First-principles data

compound	system	method	remark	KE of reflected Xe [eV]	reflected Xe energy as a percentage of its incident energy [%]
clean Si(100)-p(2×2) (buckled dimers) + 13.5 F/nm²	one impact of a neutral 25 eV Xe atom, 0° incidence, line of flight 0.72 Å from F located 1.0 Å above the top and 1.81 Å from Si located 0.2 Å under the top, surface temperature 0 K	r²SCAN molecular dynamics	not checked against measurements; the total energy wasn't well conserved; one trajectory, not a mean	2.10	8.4